First-principles data

cubic K2SiH6 [Fm-3m] was studied in DD-r2SCANH, where its difference between the lowest direct and fundamental band gaps (E_dir − E_g) in DD-r2SCANH equals 0.49 eV. Tl6PtI4 [Im-3m] was studied in r2SCAN+rVV10, where its ΔH_f equals -0.42 eV per atom. AgIn5Po8 [P-42m] was studied in mBJ, where its theoretical difference between the lowest direct gap and the fundamental band gap in mBJ equals 0.07 eV. Within PBE+U, Co3O5 [P-1] is found to have a theoretical density of 5.89 g/cm^3. Sc2ZnGa [Fm-3m] was studied in PBE, where its ΔH_f equals -0.52 eV per atom. CaBe4CN2 [P4/mmm] was studied in r2SCAN+rVV10, where its magnetic moment equals 0.00 Bohr magnetons per atom. Within r2SCAN+rVV10, K3PdP2I [P21/m] is found to have a magnetic moment of 0.00 Bohr magnetons per atom. SnVF8 [C2/m] was studied in r2SCAN+rVV10, where its theoretical density equals 4.38 g/cm^3, its energy relative to competing phases equals 16 meV atom⁻¹ and its energy of cohesion equals 4.44 eV per atom. Within HSE06, KMg4P3 [R-3m] is found to have a theoretical min. direct gap of 2.16 eV. Within HSE06, LiMoO2 [P-1] is found to have a theoretical min. direct gap of 1.97 eV and a theoretical density of 6.15 g/cm^3. Within r2SCAN, Nb2FeB2 [P4/mbm] is found to have a volume of 11.4 Å³/atom. Within r2SCAN, LiNi2O4 [P2/m] is found to have a volume of 9.4 Å³/atom. Li3Ni2GaGe2 [R3m] was studied in r2SCAN, where its magnetic moment equals 0.00 Bohr magnetons per atom. Within PBE, BaSrSb2As [Fmmm] is found to have a magnetic moment of 0.00 Bohr magnetons per atom. V3O5(OH) [Cm] was studied in r2SCAN, where its theoretical density equals 4.63 g/cm^3, its energy relative to competing phases equals 25 meV atom⁻¹, its energy of cohesion equals 5.75 eV per atom and its Fermi-level density of states equals 0.27 per eV per atom. Cs10Pt5C18Cl30 [P-3m1] (no spin) was studied in r2SCAN+rVV10, where its theoretical density equals 3.94 g/cm^3, its energy of cohesion equals 4.56 eV per atom and its Fermi-level density of states equals 0.01 per eV per atom.